Calculated properties

Compound & Symmetry & Case & Method & Remark & Result \\
\hline
ordered Zn0.5Cd0.5S0.25Se0.5Te0.25 & Amm2 & - & MS2 & doubtful: it includes the strain energy of another functional's geometry & formation energy -0.53 eV per atom \\
Ga2AlB2As5 & Cm & (010) plane strained biaxially by +1%, remaining dimensions unchanged & PBEsol & - & calculated band gap 0.26 eV \\
CaFe2C2 & I4/mmm & P = 2 GPa & PBEsol & - & density of states within about 0.2 eV of the Fermi level 0.535 states/eV per atom \\
FeMnSe3 & Cmc21 & - & PBEsol & - & density 7.230 g/cm³; mean distance to the nearest neighbour 2.344 Å; lattice constant a 3.480 Å; lattice constant b 18.64 Å; lattice constant c 4.925 Å; mean distance from the Mn site to its 7 nearest neighbours 2.458 Å \\
BiGaCl6 & R-3 & - & LMBJ & - & electron effective mass 0.83 electron masses \\
AgFeClBr3 & P1 & - & revM11 & - & magnetic moment 0.00 μB per atom \\
ordered AlSn0.5Ge0.5SbTe4 & Pm & - & vdW-DF2 & doubtful: it includes the strain energy of another functional's geometry & formation energy -0.14 eV per atom \\
RuGaCl6 & R-3 & (0001) in-plane biaxial strain of -3% & r²SCAN & - & volume 20.0 Å³ per atom \\
ordered Sb0.5P0.5As2Ga2 & R3m & - & r²SCAN & - & formation energy -0.25 eV per atom \\
Ta2TiSi3C6 & P3m1 & (11-20) in-plane biaxial strain of +1% & HSE06 & - & calculated band gap 0.00 eV \\
TaRh5 & Cmmm & (010) in-plane biaxial strain of -0.5% & PET-OMat-S (machine-learned potential) & - & volume 14.5 Å³ per atom \\
Cu2ZnSnO4 & P1 & - & r²SCAN & - & electron effective mass 0.50 electron masses \\